Computed values

Within r2SCAN on r2SCAN+rVV10 geometries, a free-standing (011) slab of polar orthorhombic (Pca21) HfO2 with 8 cation layers (polar axis c, 1×2 cell, with 1 × (F⁻ added on the positive face and O replaced by F on the negative face) per 74 Å² cell) (remark: not checked against measurements; includes the effect of the field from its faces' net charge) is found to have an excess energy normalised to surface area, averaged over both sides, taking the crystal and free HF and H2O at 0 K as zero of 1.378 J/m² and a formation energy relative to bulk monoclinic P21/c and gas-phase HF and H2O at 0 K of 461.1 meV per cation.
Within PBEsol on r2SCAN+rVV10 geometries, a free-standing (101) slab of polar orthorhombic (Pca21) Hf0.5Zr0.5O2 with 16 cation layers (polar axis c, Hf and Zr in alternate planes, bare) (remark: not checked against measurements; unsure, as the film's gap is nearly or fully closed in r2SCAN+rVV10; includes the effect of the field from its faces' net charge; it may have no barrier to the lower form; only metastable) is found to have a slab energy in excess of the bulk crystal divided by the total area of both surfaces of 2.061 J/m² and an energy difference E − E_m (m: bulk monoclinic P21/c phase) of 351.1 meV per cation.
Within r2SCAN on r2SCAN+rVV10 geometries, a free-standing (101) slab of polar orthorhombic (Pca21) ZrO2 with 8 cation layers (polar axis c, with 1 HCl taken up on each face per 37 Å² cell, faces named by its polarization as cut) (remark: not checked against measurements; the film left that phase as it relaxed, and what it became depends on the search) is found to have a slab energy in excess of the bulk crystal and free HCl at 0 K, divided by the total area of both surfaces of 0.664 J/m², an energy measured from the monoclinic (P21/c) bulk and a reservoir of free HCl at 0 K of 242.2 meV per cation and a ΔE per adsorbed HCl with respect to the clean film (negative when adsorption is favored) of -2.862 eV.